PET-OMat-S (machine-learned potential) predicts that hexagonal Ni<sub>7</sub>Si<sub>4</sub> [P-6m2, hexagonal] has a heat of formation of -0.47 eV atom⁻¹. PBEsol predicts that orthorhombic CdMg<sub>4</sub>SSe<sub>4</sub> [Imm2, orthorhombic] has a heat of formation of -1.13 eV atom⁻¹. r2SCAN gives laffittite (AgHgAsS<sub>3</sub>) a heat of formation of -0.20 eV atom⁻¹. PBEsol gives hexagonal LiCdC<sub>12</sub> [P6/mmm, hexagonal] a heat of formation of 0.03 eV atom⁻¹.